First-principles data

Compound; System; Theory; Remark; Result
HCHO(ads) → HCO(ads) + H(ads) on Ru(0001) at a PF₃ precoverage of 2.9 nm⁻²; cell cross-section 1.02 nm^2; r²SCAN+rVV10//rev-vdW-DF2; "the same calculation in rev-vdW-DF2 missed its lab check on clean surfaces' barriers; any barrier to entering the layer is left out"; E_a,app (from the gas-phase reactant) -1.50 eV
reaction Rh(C2H4)2(acac)* → Rh(C2H4)(acac)* + C2H4* on Rh(111) precovered with 5.7 NH per nm²; 1.57 nm² cell, acac: acetylacetonate; r²SCAN+rVV10//rev-vdW-DF2; "the same calculation in rev-vdW-DF2 missed its lab check on clean surfaces' barriers; the barrier may be far too high, as the path may not begin at the reactant's lowest pose; any barrier to entering the layer is left out; DFT didn't follow the whole path; the slab's lower magnetic state isn't used"; E_a,app (from the gas-phase reactant) -0.52 eV
the reaction Ir(CH2CHCH2)(CO)3* → Ir(CO)3* + CH2CHCH2* on Ir(211) precovered with 5.5 H per nm²; 1.82 nm² cell; r²SCAN+rVV10//rev-vdW-DF2; "the same calculation in rev-vdW-DF2 missed its lab check on clean surfaces' barriers; the barrier may be far too high, as the path may not begin at the reactant's lowest pose"; "E_a,app (from the gas-phase reactant) -3.34 eV; ΔE_TS relative to the clean surface (gas-phase reference for both) 1.05 eV"
reaction MoCp2Cl2* → Mo(cyclo[CCHCHCHCH])CpCl2* + H* on Mo(110) precovered with 3.4 C2H5 per nm²; cell cross-section 1.75 nm^2; rev-vdW-DF2; "this method missed its lab check on clean surfaces' barriers; any barrier to entering the layer is left out; further bonds break past the saddle"; E_a,app (from the gas-phase reactant) -2.34 eV